Simulation summary

Na2MnF4 (No. 69)
functional: mBJ
net magnetic moment μ: 0.0 μB per atom

Cu2MnZrS4 (No. 42)
functional: mBEEF
net magnetic moment μ: 0.0 μB per atom

CsRb2RhO4 (No. 119), uniaxially strained by -3% along [001]
functional: GGA-PBEsol
net magnetic moment μ: 0.2 μB per atom

MnFe6 (C2/m), +3% uniaxial strain along [010]
functional: AM05
remark: not the ground state; doubtful
net magnetic moment μ: 0.4 μB per atom

CoAu3 (No. 221)
functional: HSE
remark: not the ground state; doubtful
net magnetic moment μ: 0.5 μB per atom

C36H22Br3N10 (No. 2)
functional: MS-PBEl
remark: doubtful: the run may have ended in a false, metastable or unconverged electronic or spin state
net magnetic moment μ: 0.0 μB per atom

BaMoPO6 (No. 149)
functional: r²SCAN
net magnetic moment μ: 0.1 μB per atom

Ag5RhPt2 (No. 156)
functional: r²SCAN
net magnetic moment μ: 0.0 μB per atom

FePd2Ag (No. 123)
functional: GGA-PBEsol
net magnetic moment μ: 0.9 μB per atom

MnS6F2 (No. 12), (010) in-plane biaxial strain of -3.6%, no out-of-plane cell relaxation
functional: rev-vdW-DF2
net magnetic moment μ: 0.6 μB per atom

Cr3Si (trichromium silicide) (No. 225)
functional: revTPSS
remark: doubtful
net magnetic moment μ: 0.5 μB per atom

FeCoCd (No. 194)
functional: GGA-PBEsol
net magnetic moment μ: 1.3 μB per atom

Cr7Ni (No. 229)
functional: r²SCAN
remark: doubtful
net magnetic moment μ: 0.5 μB per atom

CrRu2ZnGa (No. 59)
functional: optB86b-vdW
net magnetic moment μ: 0.2 μB per atom

Sr4TiCoO8 (No. 65), at 12 GPa
functional: GGA-PBEsol
net magnetic moment μ: 0.1 μB per atom

LaGdNi4Ga2 (No. 187), at 12 GPa
functional: TM
net magnetic moment μ: 0.9 μB per atom

D019 Fe3Ga (P63/mmc), -1% uniaxial strain along [0001]
functional: DFT-LDA
net magnetic moment μ: 1.5 μB per atom

YCo3 (No. 166)
functional: WC
net magnetic moment μ: 0.9 μB per atom
expt.: saturation moment per atom 0.38 μB (crystalline, average Co moment)

NbCo2 (P63/mmc), -3% biaxial strain in the (10-10) plane
functional: GGA-PBEsol
net magnetic moment μ: 0.3 μB per atom

ScFeGe (I4/mmm), spins ferromagnetic
functional: SOGGA11
net magnetic moment μ: 0.1 μB per atom

Mn2Rh3Sb (P-3m1), -3% biaxial strain in the (0001) plane
functional: r²SCAN
net magnetic moment μ: 1.7 μB per atom

MnFe2PdCo2 (No. 99)
functional: r2SCAN-L
net magnetic moment μ: 2.2 μB per atom

Pt4CoAl5 (P4/mmm), +4.5% shear strain between [001] and [100]
functional: v2-sregTM
net magnetic moment μ: 0.1 μB per atom

NpPd2Si2 (No. 139)
functional: GGA-PBEsol
remark: not the ground state
net magnetic moment μ: 0.7 μB per atom